| crystal | space group | method | result |
|---|---|---|---|
| RhIrZnGa | F-43m, cubic | r2SCAN | first-neighbor distance r(Ir–Zn) 2.60 angstrom; first-neighbor distance r(Rh–Ga) 2.60 angstrom; first-neighbor distance r(Rh–Zn) 2.60 angstrom |
| SrMgAgSn2 | I-4m2, tetragonal | r2SCAN | worst-axis ρ0λ 34.7 ×10⁻¹⁶ Ω m² |
| La3RhIn3Sn2 | P-62m, hexagonal | r2SCAN | bulk modulus B0 64 GPa |
| SrCr6S8 | R-3 | HSE06 | theoretical lowest direct bandgap 0.72 eV |
| ZrAu2 | I4/mmm, tetragonal | r2SCAN | unsigned on-site spin magnetic moment (Zr, w/ SOC) 0.20 μB |
| Cu2TiSb | P4/mmm, tetragonal | r2SCAN | worst-axis ρ0λ 20.3 ×10⁻¹⁶ Ω m² |
| MgZrIr2 | P4/mmm, tetragonal | r2SCAN | unscreened plasma energy of the conduction electrons 3.36 eV; minimum unscreened ħω_p over polarizations 1.83 eV; energy of the lowest plasmon mode 15.29 eV; Q_LSP (−ε′/ε″) at 633 nm 0.19; opaque-surface solar absorptance α_sol 43 %; fraction of daylight transmitted by a 10-nm-thick film 24 % |
| RuPd4 | I4/m, tetragonal | r2SCAN | largest sphere-integrated spin magnetic moment 2.05 μB |
| Zn4TeSe2S | I-42m, tetragonal | r2SCAN | electron DOS effective mass 0.14 m₀; effective DOS Nc (T = 300 K) 1.3e+18 per cm³; ΔE to next CB 1.23 eV; effective mass (holes) 0.68 m₀; mh* (DOS) 0.82 m₀; Nv at 300 K 1.9e+19 per cm³ |
| CaNiGeSi | Cmcm, orthorhombic | r2SCAN | reflection dip wavelength λ_dip 520 nm; reflectivity at the dip 38 % |
| Pt2FeGa | I4/mmm, tetragonal | r2SCAN | elastic shear modulus 70.4 GPa; E-modulus 190 GPa; negative ratio of transverse to axial strain 0.35; density ρ 15 g/cc; bulk modulus 210 GPa; Ranganathan–Ostoja-Starzewski anisotropy index 0.73 |
| Ag2BiV3S6 | P-62m, hexagonal | r2SCAN | Ag 4d PDOS at EF (states/eV/Ag atom) 0.14; Bi 6s PDOS at EF (states/eV/Bi atom) 0.010; Bi 6p PDOS at EF (states/eV/Bi atom) 0.91; V 3d PDOS at EF (states/eV/V atom) 0.84; S 3p PDOS at EF (states/eV/S atom) 0.12 |
| KMgPuCl6 | P-31c, trigonal | r²SCAN+rVV10 shifted to the HSE06 gap | lowest photon energy with direct absorption coefficient α_dir ≥ 1 μm⁻¹ 5.94 eV; theoretical optical absorption onset relative to Eg 2.31 eV; lowest photon energy with direct absorption coefficient α_dir ≥ 10 μm⁻¹ 6.26 eV; direct absorption coefficient at 589 nm 0.00 per μm; ideal PCE at 0.5 μm absorber thickness (direct transitions only) 0.1 % |
| Hf6WBi2 | P-62m, hexagonal | r2SCAN | worst-axis ρ0λ 43.3 ×10⁻¹⁶ Ω m² |
| Ru2ZrGa | P4/mmm | r2SCAN | Ru 4d PDOS at EF (states/eV/Ru atom) 0.64; Zr 4d PDOS at EF (states/eV/Zr atom) 0.41; Ga 4s PDOS at EF (states/eV/Ga atom) 0.016; Ga 4p PDOS at EF (states/eV/Ga atom) 0.21 |
| MgMn2Fe2(PO4)4 | Pm | r²SCAN+U | first-neighbor distance r(P–O) 1.49 angstrom; first-neighbor distance r(Mn–O) 1.85 angstrom; first-neighbor distance r(Fe–O) 1.90 angstrom; first-neighbor distance r(Mg–O) 1.95 angstrom |
| Pd6SiBi2 | Immm | r2SCAN | formation enthalpy -0.33 eV/atom |
| TlNiTeO6 | P42nm, tetragonal | r²SCAN+U | effective mass of electrons 4.60 m₀ |
| Ni2CoGe | I4/mmm, tetragonal | r2SCAN | average Bader charge of Ni -0.10 e; average Bader charge of Co 0.12 e; average Bader charge of Ge 0.08 e |
| Sr3AcFe2O8 | Amm2, orthorhombic | r²SCAN+U | formation enthalpy -2.71 eV/atom |
| Sr4Ag3Au | Pmm2, orthorhombic | r2SCAN | Ag 4d electron count per atom (filled states) 9.9; silver 4d band centre (filled states only, Fermi level at zero) -5.07 eV; Au 5d electron count per atom (filled states) 9.9; gold 5d band centre (filled states only, Fermi level at zero) -4.63 eV |
| FeCu2Al3 | P4/mmm, tetragonal | r2SCAN | logarithmic derivative of the magnetic moment with respect to volume 8.33; bulk modulus 134 GPa |
| Rb3PaU2Te6 | C2/m, monoclinic | r²SCAN+rVV10 | first-neighbor distance r(Pa–Te) 3.15 angstrom; first-neighbor distance r(U–Te) 3.17 angstrom; first-neighbor distance r(Rb–Te) 3.60 angstrom |
| Gd7YO12 | I212121 | r2SCAN | C11 209 GPa; C12 110 GPa; C13 110 GPa; C22 207 GPa; C23 109 GPa; C33 209 GPa |